{"compound": "Nb8As3P5", "space_group": "Amm2, no. 38", "system": "neutral vacant Nb site (site 6 of 6), 32-atom cell, from the pure elements", "method": "GGA-PBEsol", "energy of formation [eV]": 4.32}
{"compound": "HfRh4Zn2Al", "space_group": "P4/mmm, no. 123", "system": "Cd on the Al site, 1 in 4", "method": "r2SCAN meta-GGA", "energy of substitution [eV]": 2.27}